Computed values

Calculations on interstitial H in amorphous In-Zn oxide (In:Zn = 5:1) (174-atom sample no. 4) with DD-PBE0 + transition-state theory with r2SCAN prefactors (remark: a learned potential made the glass; the activation energy is too high, to judge by measurements) yield a log10 D_0 (cm²/s), q = +1, 100–400 °C of -2.2.

Calculations on the band of the symmetric Ru-C stretch of CH bonded to two C and Ru (mixed with the skeletal bend at CH bonded to two C and Ru; one mode per cell) at the reacting site before the step C5H5* → C5H4* + H* (earlier: Cp is adsorbed alone) on adsorbate-free Ru(0001) (1.0 nm² surface cell) with GGA-PBEsol yield an average bond length for the stretching mode of 2.252 Å.

Calculations on the reaction AlH3(N(CH3)3)* → AlH3* + N(CH3)3* on Al/Ni-terminated NiAl(110) precovered with 3.0 Me-amd per nm² (1.64 nm² cell, Me-amd: N,N'-dimethylacetamidinate) with r2SCAN+rVV10//rev-vdW-DF2 (remark: the same calculation in rev-vdW-DF2 missed its lab check on clean surfaces' barriers; getting through the layer probably has a higher barrier; it binds differently on the clean surface; the clean surface's cell may differ in width; the clean surface's value is doubtful) yield a TS energy shift, covered minus clean surface, gas-referenced of 1.16 eV.

Calculations on a Ta substitutional on Hf (Ta_{Hf}) in HfZrO4 (hafnium zirconate) [Pc] (total magnetic moment 0 μB for q = -3 and 1 μB for q = -4) with HSE (remark: from an extrapolated curve; such barriers missed their lab check, and real ones can be far lower) yield an electron capture barrier from Marcus theory (initial charge state -3) of 0.17 eV.

Calculations on the aqueous half-reaction [WOF5(OH)]²⁻ + H⁺ + e⁻ ⇌ [WOF5]²⁻ + H2O with PBE0-D3(BJ)/SMD//B3LYP-D4 with 12 explicit outer waters (remark: the method's mean absolute error on like measurements is 0.19 V) yield a standard electrode potential relative to the standard hydrogen electrode (SHE) of 0.42 V.

Calculations on splitting of Hf(CH2)* into Hf* and CH2* on Si-terminated HfSi(210), indexed with b < c < a with harmonic transition-state theory on optB88-vdW//rev-vdW-DF2 (remark: the same calculation in rev-vdW-DF2 missed its lab check on barriers) yield a decadic logarithm of the forward rate coefficient in s⁻¹ at 200 °C of 1.8, a decadic logarithm of the forward rate coefficient in s⁻¹ at 300 °C of 3.6, a decadic logarithm of the forward rate coefficient in s⁻¹ at 400 °C of 4.8 and a lg(k_rev/s⁻¹) at 300 °C, site-normalised, unit coverages of 8.0.

With r²SCAN, we obtain for an O atom (bonded to 4 Zn; 3.18 Å from the defect) at interstitial H (charge +1; as a hydroxyl; nearest metals Zn at 2.3 Å, Zn at 2.4 Å, Ga at 2.5 Å, Zn at 2.5 Å and Zn at 2.5 Å) in gallium zinc oxide (amorphous, 1 Ga per 2 Zn) (remark: such values missed their lab check; a learned potential made the glass) a ¹⁷O C_Q of -2.33 MHz and a quadrupolar asymmetry parameter η_Q of 0.55.

Calculations on a shorted capacitor of wurtzite Al0.67Sc0.33N (0001) between Pt(111) electrodes (8 cation planes thick, ordered alloy with zigzag chains of the rarer cation, fcc Pt strained to fit the film, abrupt single-domain model, with 1 N removed and 1 O added for each outermost cation at its top interface, polarized away from the top interface, planes counted from the interface that the polarization points away from) with r2SCAN+rVV10 (remark: not checked against measurements) yield a mean QTAIM charge of the cations in cation plane 7 of 2.23 e and a mean QTAIM charge of the cations in cation plane 8 of 2.18 e.

With GGA-PBEsol, we obtain for the band of the antisymmetric Ga-N stretch of N bonded to three Ga and Hf (mixed with the motion of the slab's own bonds; Ga-N stretch of N bonded to three Ga and Hf; the 2nd highest in wavenumber of 3 such; 2 modes per cell) at the reacting site after the step HfCl4 → HfCl3* + Cl* on bare GaN(10-10) (1.0 nm² cell) (remark: the product may have lower forms) an intensity-weighted centroid of the harmonic frequencies of 602 cm⁻¹.

Calculations on a Ca substitutional on Hf (Ca_{Hf}) in monoclinic hafnium dioxide (charge -1, spin 1/2, about C1 symmetry, nucleus: O with 3 Hf at 2.04 to 2.16 Å, 2.65 Å from the atom with the most spin) with PBEsol on HSE06 geometries (remark: this charge is never the stable one) yield a ¹⁷O isotropic hyperfine coupling constant of -8.02 MHz, an A_dip(¹⁷O) (A∥ = A_iso + 2A_dip) of -17.1 MHz, a ¹⁷O C_Q of -1.65 MHz and an atomic spin population (Voronoi partitioning) of 0.109 electrons.

With RPBE ΔSCF on r2SCAN+rVV10 geometries, we obtain for a Hf atom (in C13H17HfO; bonded to O and 10 C, and to O of the surface) of reacted Hf(MeCp)2Me(OMe) (split into C13H17HfO (on Mo and O) and CH3 (on Mo)) on p(2×1)-O/Mo(110) (0.5 ML, threefold hollow) (surface coverage 0.55 nm⁻²) (remark: not checked against measurements; other products may be lower; less sure for a transition metal in a compound) a core-level Hf 4f7/2 binding-energy shift (relative to Hf bonded to O and 11 C in gaseous Hf(MeCp)2Me(OMe), after adding the adsorbate-free surface's work function) of 0.34 eV.

Calculations on the reaction [Cu(iPr-amd)]2(g) → 2 Cu(s) + 15/2 C(s) + 2 N2(g) + 17/2 CH4(g) (iPr-amd: N,N'-diisopropylacetamidinate) with RPBE//rev-vdW-DF2 (remark: this method missed its lab check, putting depositions too far uphill) yield a reaction energy without zero-point or thermal corrections of -5.37 eV, a ΔG_rxn (200 °C, each gas at 1 bar) of -12.48 eV, a ΔG_rxn (300 °C, each gas at 1 bar) of -13.78 eV and a ΔG_rxn (400 °C, each gas at 1 bar) of -15.06 eV.

With B3LYP-D4/C-PCM with no outer waters, we obtain for the [VO(HPO4)(H2O)4] species in an aqueous medium (distorted octahedral, doublet, ligand bound by 1 phosphoryl O, protonated at phosphoryl O; ligand, in any protonation state: phosphate) a largest harmonic wavenumber of 3809 cm⁻¹.

With rev-vdW-DF2 with HSE06 band edges, we obtain for Fe on Ga's site in luzonite Ga3AlAs4 [P-43m] (an ordered alloy, with the pure elements as reservoirs) (remark: not checked against measurements) an energy of defect formation with the Fermi level at the gap centre of 1.79 eV and a thermodynamically stable charge state at E_F = E_VBM + E_g/2 of -1 e.

With PBEsol on r2SCAN+rVV10 geometries, we obtain for a free-standing (0001) film of 6 cation layers cut from wurtzite (P63mc) ZnO (2×2 cell, with 3 × (OH⁻ added on the positive face and H⁺ added on the negative face) per 36 Å² cell) (remark: not checked against measurements; unsure, as the film's gap is nearly or fully closed in r2SCAN+rVV10; includes the effect of the field from its faces' net charge) a slab energy in excess of the bulk crystal and free H2O at 0 K, divided by the total area of both surfaces of 0.749 J m-2 and an E_rel (refs. bulk P63mc WZ and free H2O, 0 K) of 140.9 meV per cation.

With PW6B95-D3(BJ)//ωB97X-D3(BJ), we obtain for the abstraction reaction Si(OCH3)4 + NH2 → Si(OCH2)(OCH3)3 + NH3 in the gas phase a H(products) − H(reactants) at 298 K of -43.9 kJ mol⁻¹.

Calculations on the H-transfer step from adsorbed CHCHCHCHCHCH to the Pt(111) surface, CHCHCHCHCHCH* → CHCHCHCHCHC* + H* with harmonic transition-state theory on rev-vdW-DF2 (remark: this method missed its lab check on barriers) yield a decadic logarithm of the forward rate coefficient in s⁻¹ at 200 °C of 7.0, a decadic logarithm of the forward rate coefficient in s⁻¹ at 300 °C of 8.1, a decadic logarithm of the forward rate coefficient in s⁻¹ at 400 °C of 8.8 and a lg(k_rev/s⁻¹) at 300 °C, site-normalised, unit coverages of 5.8.

With HSE06 ΔSCF on r2SCAN+rVV10 geometries, we obtain for a surface Zr atom (bonded to 6 O, and to S of the adsorbate; 1.3 Å below the adsorbate-free surface's top heavy atom) beside intact adsorbed BuSH on hydroxylated monoclinic ZrO2 (-111) facet with 4.5 μ-OH groups per nm² (surface coverage 0.75 nm⁻²) (remark: its lab check passed, but had no case like this; at best metastable, as a reacted form is lower; a bond of the surface opens; less sure for a transition metal in a compound) a XPS chemical shift of Zr 3d5/2 from the substrate component of 0.17 eV.

Calculations on interstitial W in B-Nb2O5 [C2/c] with r2SCAN with HSE06 band edges (remark: a lower state may be missing; a further charge may be stable) yield a minimum stable charge q_min of 0.00 e.

With transition-state theory with Eckart tunneling on PW6B95-D3(BJ)//ωB97X-D3(BJ), we obtain for the silyl-transfer reaction IrCl(CO)3 + SiHCl3 → Ir(SiCl3)(CO)3 + HCl in the gas phase (remark: not checked against measurements) a log10 of the high-pressure-limit rate constant (cm³ molecule⁻¹ s⁻¹) at 100 °C of -22.9, a log10 of the high-pressure-limit rate constant (cm³ molecule⁻¹ s⁻¹) at 200 °C of -21.4, a log10 of the high-pressure-limit rate constant (cm³ molecule⁻¹ s⁻¹) at 300 °C of -20.4 and a log10 of the high-pressure-limit rate constant (cm³ molecule⁻¹ s⁻¹) at 400 °C of -19.7.

With r²SCAN, we obtain for Zn on Si's site near the interface of amorphous SiO2 on amorphous InGaZnO4 (model 2) (1.6 Å into the amorphous SiO2 from interface 2, at a site bonded to 4 O, Fermi level at the VBM of amorphous InGaZnO4, against hcp Zn and Si) (remark: one site in one model; includes a wider rearrangement of the stack; not converged with the cell's size; not checked against measurements) a ΔE_f, charge state +1 of 7.10 eV, a ΔE_f, charge state 0 of 7.54 eV and a ΔE_f, charge state -2 of 8.26 eV.

Calculations on an O atom (bonded to 1 Si at 1.60 Å and 1 Hf at 2.00 Å with an angle of 129°; 8.1 Å from the defect's centre; 0.9 Å into the amorphous SiO2 from the other interface) at interstitial H (charge -1; 4.7 Å into the amorphous SiO2 from the interface) in a stack of monoclinic HfO2(001)/amorphous SiO2 stack with HSE06 ΔSCF (remark: atoms' shifts narrowly missed their lab check; one small model of the interface) yield an O 1s chemical shift relative to the same atom in the absence of the defect of -0.26 eV.

Calculations on a single Mo adatom on Cu(100) with W in a quarter of its top layer with GGA-PBEsol (remark: the same calculation in r2SCAN+rVV10 missed its lab check on metal adatoms; a lower site may have been missed; the adatom is metastable, as it's lower once it enters or rearranges the surface; the adatom is partly embedded, or the surface buckles under it; the added element's arrangement is assumed) yield an adatom adsorption energy, E_ads = E(slab+atom) − E(slab) − E(atom) of -6.367 eV.

Calculations on vanadium (V, which isn't a vacancy) on Ti's site in anatase TiO2 [I41/amd] (net spin 1 μB at charge +2 and 0 μB at charge +1) with HISS (remark: the same atoms are lower as another defect; the host also self-traps holes; such barriers missed their lab check, and real ones can be far lower) yield a classical h⁺ capture barrier (CCD curve crossing, q_initial = +1) of 0.01 eV and a Marcus activation energy for hole capture by the defect in charge state +1 of 0.02 eV.